First-principles data

Crystal	Case	Method	Remark	log10 γ (reaction probability per gas-phase collision with the surface, no blocking by the layer, 300 °C)
CH$_{3}$CH(CH$_{3}$)OH* → CH$_{3}$CH(CH$_{3}$)O* + H* on Ru(0001) precovered with 2.0 CH$_{2}$CHCHCH$_{2}$/nm²	supercell area of 1.02 nm²	harmonic transition-state theory on RPBE//rev-vdW-DF2	any barrier to entering the layer is left out; may be too fast, as any rise to the separated fragments isn't counted	-11.1